With PBEsol, we obtain for NiSbTe4 (P2/m, No. 10) an average DOS within approximately ±0.2 eV of the Fermi level of 0.597 states/eV per atom. Experiment gives Si0.5Ge0.5 (alloy, amorphous) an optical gap of 1.45 eV (film, hydrogenated a-Si,Ge:H, about 50 at.% Ge, glow discharge, Tauc plot). With PBE0@PBE, we obtain for zinc-blende Si0.5Ge0.5 (+0.75% biaxial strain in the (001) plane) a calculated VBM–CBM gap of 1.55 eV. With PET-OMAD-S (machine-learned potential), we obtain for orthorhombic MoO3 (remark: doubtful: it includes the strain energy of another functional's geometry) a ΔE relative to P21/c of 43.12 meV per atom. With MACE-MPA-0+D3(BJ) (machine-learned potential), we obtain for ZrTiS2Se2 (P3m1) (-1.5% biaxial strain in the (0001) plane) a volume of 21.1 Å^3/atom. With WC, we obtain for cubic perovskite SrNbO3 (Pm-3m) (+2.4% biaxial strain in the (001) plane, other dimensions held) a calculated VBM–CBM gap of 0.00 eV. With PBE+D3(BJ), we obtain for CuSn3O4 (P4mm, No. 99) (+1.6% biaxial strain in the (001) plane) an average DOS within approximately ±0.2 eV of the Fermi level of 0.231 states/eV per atom, a strain energy per atom of 4.731 meV per atom and an average in-plane stress (σxx + σyy)/2 (tensile > 0) of 2.906 GPa. Calculations on Pd2Au2In3Sn (Amm2) (+2.4% uniaxial strain along [001]) with LDA (remark: doubtful) yield a strain energy per atom of 2.066 meV per atom. With PBEsol, we obtain for InGaAlSb3 (P3m1, No. 156) (remark: doubtful) a G_VRH of 23.02 GPa, an E_VRH of 59.65 GPa, an elastic stiffness constant C11 of 80.27 GPa, an elastic stiffness constant C12 of 38.14 GPa, an elastic stiffness constant C13 of 26.41 GPa and an elastic stiffness constant C33 of 95.15 GPa.